compound	symmetry	theory	volume [Å³ per atom]
tetragonal ZrHfGeSi	P4/mmm	r²SCAN	19.8